DFT results

Crystal & Case & Method & Remark & log₁₀ of the reaction probability per gas-surface collision at 300 °C, without blocking by the layer \\
\hline
CH$_3$OH* dissociation into CH$_3$O* + H* on the Ru(10$\bar{1}$5) surface at an acac coverage of 1.8 nm⁻² & 1.69 nm² cell, acac: acetylacetonate & harmonic transition-state theory on r2SCAN+rVV10//rev-vdW-DF2 & the same calculation in rev-vdW-DF2 missed its lab check on clean surfaces' barriers; the barrier may be too high, as the path starts above the reactants' lowest state; any barrier to entering the layer is left out & -0.1 \\
the reaction CH3CH2OH* → CH3CH2O* + H* on Mo(110) precovered with 1.7 PhEt per nm² & 1.75 nm² cell, PhEt: ethylbenzene & harmonic transition-state theory on rev-vdW-DF2 & this method missed its lab check on clean surfaces' barriers; the search may have missed a lower arrangement of the layer; any barrier to entering the layer is left out & 0.0 \\
the reaction (CH3)3CNH2* → CH3C(CH2)(CH3)NH2* + H* on Ir(111) precovered with 1.9 (Cp) per nm² & 1.61 nm² cell & harmonic transition-state theory on rev-vdW-DF2 & this method missed its lab check on clean surfaces' barriers; the layer has a lower arrangement that the search missed; any barrier to entering the layer is left out; may be too fast, as any rise to the separated fragments isn't counted & -0.9 \\
bond-breaking step CH$_3$OH* → CH$_2$OH* + hydrogen adatom on rhodium (211) with a preadsorbed CH$_2$CHCH$_2$ density of 2.8 nm⁻² & slab area 1.07 × 10⁻¹⁴ cm² per cell & harmonic transition-state theory on r2SCAN+rVV10//rev-vdW-DF2 & the same calculation in rev-vdW-DF2 missed its lab check on clean surfaces' barriers; any barrier to entering the layer is left out; the slab's lower magnetic state isn't used & -2.4 \\